Simulation summary

[B2GP-PLYP-D3(BJ)//ωB97X-D3(BJ)] gas-phase dissociative electron attachment e⁻ + ScCl2(NHMe) → ScCl2⁻ + NHMe (remark: not checked against measurements): reaction threshold energy from thermochemistry at 0 K = 2.67 eV
[r²SCAN+rVV10] Mo(110) at zero adsorbate coverage, etch step CH3F(g) → CH3 (on 3 Mo) + F (on 3 Mo) (CH3F breaking its C-F bond), 1.12 nm² slab cell (remark: not checked against measurements; its electronic state is in doubt): adsorption energy E_ads prior to reaction, with negative values for exothermic adsorption = -0.46 eV